CoPd3 [Pm-3m]
functional: r2SCAN
size of the spin polarisation at Fermi level: 70 %

Y$_2$TeS$_2$ [Immm]
functional: r2SCAN
energy of formation: -2.2 eV per atom

SnMnN$_2$(0 1 0) [Pna2$_1$]
functional: r2SCAN
surface energy: 1.4 J/m²

In$_2$TlRbSe$_4$ [P4/nbm], temperature: 300
functional: Boltzmann equation in r2SCAN+rVV10
mean lattice thermal conductivity at 300 K by the Boltzmann equation in r2SCAN: 0.62 W/(m K)
lattice thermal conductivity in its worst direction at 300 K by the Boltzmann equation in r2SCAN: 0.37 W/(m K)
ratio of the best direction's lattice thermal conductivity to the worst's at 300 K by the Boltzmann equation in r2SCAN: 3.04
mean width of the phonons, as a share of their frequency, at 300 K by the Boltzmann equation in r2SCAN: 4.80 %
share of the lattice thermal conductivity that is tunnelling between modes at 300 K by the Boltzmann equation in r2SCAN: 19.00 %

SnAs (tin monoarsenide) [R3m]
functional: r2SCAN+rVV10
volume: 29 Å³ per atom

tetragonal HgGa₂SiAs₄ [I-42m, tetragonal]
functional: r2SCAN+rVV10
volume: 23 Å³ per atom

InTbF$_4$ [P3m1]
functional: r2SCAN
density: 5.73 g/cm³
energy above competing phases: 129 meV/atom

MoNb$_4$Hf(1 0 1) [P4/mmm]
functional: PBEsol
work function: 3.7 eV

Rh$_2$NiY$_3$(10$\bar{1}$0) [P$\bar{3}$m1], NM calculation
functional: r2SCAN
surface energy: 1.3 J/m²

majindeite (Mo$_3$Mg$_2$O$_8$), temperature: 300
functional: r2SCAN
lattice thermal conductivity along c at 300 K by the Boltzmann equation in r2SCAN: 12.10 W/(m K)

Pd$_5$Ba(21$\bar{3}$2) [P6/mmm]
functional: r2SCAN
surface energy: 1.3 J/m²

Bi$_6$PbO$_{12}$ [P1]
functional: r2SCAN
net moment: 0.0 μB per atom

Mg$_6$NO$_{10}$H$_7$F$_4$ [P2$_1$]
functional: HSE06
theoretical least direct gap: 4.95 eV

BaSi2-type barium digermanide
functional: r2SCAN+rVV10
energy of formation: -0.6 eV per atom

CdMg$_2$As$_2$ [I4$_1$/acd], temperature: 300
functional: Boltzmann equation in PET-MAD, on a structure that the potential relaxed and DFT didn't
mean lattice thermal conductivity at 300 K by the Boltzmann equation in a learned potential: 0.93 W/(m K)
lattice thermal conductivity in its best direction at 300 K by the Boltzmann equation in a learned potential: 0.98 W/(m K)
lattice thermal conductivity in its worst direction at 300 K by the Boltzmann equation in a learned potential: 0.90 W/(m K)
ratio of the best direction's lattice thermal conductivity to the worst's at 300 K by the Boltzmann equation in a learned potential: 1.09
mean lattice thermal conductivity with one isotope of each element at 300 K by the Boltzmann equation in a learned potential: 0.93 W/(m K)
mean width of the phonons, as a share of their frequency, at 300 K by the Boltzmann equation in a learned potential: 4.13 %

stannite ZnCu$_2$GeTe$_4$
functional: r2SCAN+rVV10
remark: only rough, in a semimetal
ratio of the second-greatest to the greatest of the three principal plasma energies: 1